Au₂HfCl₂Br₄ [C2/m, #12], at the lattice parameters of Tl₂HfCl₂Br₄
functional: r2SCAN meta-GGA
remark: doubtful: two programs disagree under PBEsol
average nearest-neighbor distance ⟨dNN⟩: 2.537 Å
mean bond length between the Au site and its 11 nearest neighbours: 3.485 Å

SrAg₅ [F4̄3m, #216], at a pressure of 2 GPa
functional: HSE06 hybrid DFT
remark: doubtful
density of states within about 0.2 eV of the Fermi energy: 0.403 states/eV per atom